Task: estimate the TM result for the (101) scheelite lutetium vanadate surface (13.5 Å film).
Answer: conduction band minimum below the vacuum level 3.52 eV

Q: What does optB88-vdW give for the (100) Sn2Pb3S4Se surface (I4mm) (4.2 Å film)?
A: The conduction band minimum below the vacuum level is 3.33 eV.

Task: estimate the LDA result for the (010) Hf2MgO5 surface (Cmcm) (10.3 Å film).
Answer: conduction band minimum below the vacuum level 3.97 eV

Q: What does HSE06 give for the (010) PdCs2S2 surface (Cmc2_1) (12.5 Å film)?
A: The conduction band minimum below the vacuum level is 1.61 eV.